DFT results

| Formula | Symmetry | System | Method | Result |
|---|---|---|---|---|
| monoclinic InAl3As4 | No. 8 | +2% uniaxial strain along [001] | DFT (PBEsol) | E_strain 2.769 meV atom⁻¹; σ (uniaxial, tension positive) 1.894 GPa |
| rhombohedral K4NaCl5 | No. 166 | +2.4% biaxial strain in the (0001) plane, other dimensions held | DFT (PBE) | E_strain 3.924 meV atom⁻¹; average of the two in-plane principal stresses (tension taken as positive) 0.842 GPa |
| monoclinic W3MoTeSe7 | No. 6 | -1.5% biaxial strain in the (001) plane | PBE+D3(BJ) | E_strain 6.486 meV atom⁻¹; average of the two in-plane principal stresses (tension taken as positive) -3.314 GPa |
| VO2(B) | C2/m | +1.6% biaxial strain in the (001) plane, other dimensions held | PET-OMat-S (machine-learned potential) | E_strain 6.621 meV atom⁻¹; average of the two in-plane principal stresses (tension taken as positive) 5.176 GPa |